DFT results

formula  case  method  remark  Arrhenius activation energy for product desorption into the gas phase at 250 °C [eV]  log10 of the prefactor of desorption of the gaseous product in s⁻¹ at 250 °C  base-10 logarithm of the product desorption rate constant in s⁻¹ at 250 °C
model SiOCH: methylated a-SiO2, 2.8 Si-CH3 nm⁻², 1.4 OH nm⁻²  reaction Ru(tmm)(CO)3 → Ru(tmm)(CO)2* + CO (Ru(tmm)(CO)3 = tricarbonyl(trimethylenemethane)ruthenium) at a full inhibitor layer of HCOOH (bound by HCOOH + OH* → CHO2* + H2O; 1.4 per nm²), less one molecule per cell,, 1.45 nm² cell, gas at 10 Pa  transition-state theory on r2SCAN+rVV10  not checked against measurements; one patch of a glass that a learned potential made; the slab may have a lower form; with estimated vibrations  0.19  14.0  12.1